{"compound": "AlScN2", "space_group": "R-3m, no. 166", "system": "(11-20)-oriented surface, 6.1 Å film", "method": "MACE-MPA-0+D3(BJ) (machine-learned potential)", "surface energy [J/m2]": 2.9}
{"compound": "In (indium metal)", "space_group": "P63/mmc, no. 194", "system": "(10-10)-oriented surface, 8.6 Å film", "method": "PBE+rVV10L", "remark": "doubtful: it includes the strain energy of another functional's geometry", "surface energy [J/m2]": 0.4, "experiment": "In (phase not stated): mean surface energy = 0.674 J/m² (high temperature, printed temperature unit doubtful)"}
{"compound": "MoAs2 (molybdenum diarsenide)", "space_group": "I4/mmm, no. 139", "system": "(100)-oriented surface, 8.4 Å film", "method": "RPBE", "remark": "doubtful: it includes the strain energy of another functional's geometry", "surface energy [J/m2]": 0.7}
{"compound": "Ti3ZrN4", "space_group": "R-3m, no. 166", "system": "(11-20)-oriented surface, 4.6 Å film", "method": "DFT (PBE)", "surface energy [J/m2]": 2.7}
{"compound": "ferrite (elemental iron)", "system": "(001)-oriented surface, 8.5 Å film", "method": "DFT (PBE)", "surface energy [J/m2]": 2.5, "experiment": "Fe (Im-3m): mean surface energy = 2.1 J/m² (generally measured just below the melting point)"}
{"compound": "MoTa", "space_group": "Cmmm, no. 65", "system": "(100)-oriented surface, 8.0 Å film", "method": "PET-OMAD-S (machine-learned potential)", "surface energy [J/m2]": 3.3}
{"compound": "LaScH4", "space_group": "R-3m", "system": "(11-20) surface, 7.3 Å film", "method": "DFT (PBE)", "surface energy [J/m2]": 0.7}
{"compound": "Al2CS", "space_group": "R3m, no. 160", "system": "(11-20)-oriented surface, 5.2 Å film", "method": "r2SCAN meta-GGA", "remark": "doubtful: it includes the strain energy of another functional's geometry", "surface energy [J/m2]": 1.5}
{"compound": "BaCO3 (barium carbonate)", "space_group": "Pnma, no. 62", "system": "(001)-oriented surface, 17.7 Å film", "method": "PET-OMat-S+D3(BJ) (machine-learned potential)", "surface energy [J/m2]": 0.6}
{"compound": "Hf5CN4", "space_group": "I4/m, no. 87", "system": "(110)-oriented surface, 5.1 Å film", "method": "DFT (PBE)", "surface energy [J/m2]": 2.0}
{"compound": "TaZr", "space_group": "Cmmm, no. 65", "system": "(010)-oriented surface, 9.5 Å film", "method": "SevenNet-l3i5 (machine-learned potential)", "surface energy [J/m2]": 1.1}
{"compound": "Mg3H2Cl4", "space_group": "I4/mmm, no. 139", "system": "(100)-oriented surface, 7.3 Å film", "method": "DFT (PBEsol)", "surface energy [J/m2]": 0.1}
{"compound": "rock-salt rubidium chloride", "system": "(001)-oriented surface, 9.8 Å film", "method": "SevenNet-l3i5 (machine-learned potential)", "surface energy [J/m2]": 0.1}
{"compound": "MgGeN2", "space_group": "R-3m", "system": "(10-10) surface, 5.1 Å film", "method": "DFT (PBEsol)", "surface energy [J/m2]": 1.8}
{"compound": "δ-titanium(II) hydride", "space_group": "Fm-3m, no. 225", "system": "(111)-oriented surface, 7.7 Å film", "method": "DFT-LDA", "remark": "doubtful: it includes the strain energy of another functional's geometry", "surface energy [J/m2]": 1.8}
{"compound": "ZrTiO4", "space_group": "P21212", "system": "(010) surface, 7.7 Å film", "method": "rigid-ion Morse (force field)", "surface energy [J/m2]": 1.9}
{"compound": "InCuSSe", "space_group": "Cc, no. 9", "system": "(010)-oriented surface, 4.1 Å film", "method": "DFT (PBE)", "surface energy [J/m2]": 0.3}
{"compound": "Al2Ga3Sb5", "space_group": "Imm2, no. 44", "system": "(100)-oriented surface, 4.3 Å film", "method": "DFT (PBEsol)", "surface energy [J/m2]": 0.5}
{"compound": "CuZrSiAs", "space_group": "P4/nmm, no. 129", "system": "(100)-oriented surface, 5.5 Å film", "method": "DFT (PBEsol)", "surface energy [J/m2]": 1.9}
{"compound": "GeSiO4", "space_group": "Cmmm", "system": "(010) surface, 9.2 Å film", "method": "PBE+D3(BJ)", "remark": "doubtful: it includes the strain energy of another functional's geometry", "surface energy [J/m2]": 1.4}
{"compound": "FeTi2P2Cl2", "space_group": "Cm", "system": "(010) surface, 8.2 Å film", "method": "PET-OMat-S (machine-learned potential)", "surface energy [J/m2]": 0.5}
{"compound": "AlGa2As2Sb", "space_group": "Imm2, no. 44", "system": "(010)-oriented surface, 4.1 Å film", "method": "LAK", "remark": "doubtful: it includes the strain energy of another functional's geometry", "surface energy [J/m2]": 0.5}
{"compound": "AlNaSi", "space_group": "P4/nmm, no. 129", "system": "(100)-oriented surface, 6.1 Å film", "method": "AM05", "remark": "doubtful: it includes the strain energy of another functional's geometry", "surface energy [J/m2]": 0.8}
{"compound": "In5PAs4", "space_group": "R3m, no. 160", "system": "(11-20)-oriented surface, 6.4 Å film", "method": "DFT (PBE)", "remark": "doubtful: it includes the strain energy of another functional's geometry", "surface energy [J/m2]": 0.5}
{"compound": "PdNiGeSi", "space_group": "P21/m", "system": "(010) surface, 5.2 Å film", "method": "SevenNet-0 (machine-learned potential)", "surface energy [J/m2]": 1.0}
{"compound": "MoP", "space_group": "P-6m2", "system": "(11-20) surface, 6.4 Å film", "method": "DFT (PBE)", "remark": "doubtful: it includes the strain energy of another functional's geometry", "surface energy [J/m2]": 2.4}
{"compound": "NiHI", "space_group": "P63/mmc, no. 194", "system": "(11-20)-oriented surface, 11.1 Å film", "method": "vdW-DF", "surface energy [J/m2]": 0.3}
{"compound": "Ti3MoSi2C6", "space_group": "C2", "system": "(100) surface, 9.7 Å film", "method": "r2SCAN meta-GGA", "surface energy [J/m2]": 1.6}
{"compound": "CdBiS2Br", "space_group": "C2/m", "system": "(100) surface, 13.2 Å film", "method": "DFT-LDA", "remark": "doubtful: it includes the strain energy of another functional's geometry", "surface energy [J/m2]": 0.5}
{"compound": "Au3AgIn", "space_group": "P3m1", "system": "(11-20) surface, 4.6 Å film", "method": "r2SCAN meta-GGA", "remark": "doubtful: it includes the strain energy of another functional's geometry", "surface energy [J/m2]": 0.8}
{"compound": "anatase-type zirconium(IV) oxide", "space_group": "I41/amd, no. 141", "system": "(110)-oriented surface, 7.0 Å film", "method": "rigid-ion Morse (force field)", "surface energy [J/m2]": 2.7, "experiment": "ZrO2 (monoclinic, P21/c): mean surface energy = 2.9 J/m² (surface enthalpy, hydrated surface, averaged over facets, calorimetry on nanoparticles)"}
{"compound": "CuTe2I", "space_group": "P21/c, no. 14", "system": "(100)-oriented surface, 7.9 Å film", "method": "PW91", "remark": "doubtful: it includes the strain energy of another functional's geometry", "surface energy [J/m2]": 0.6}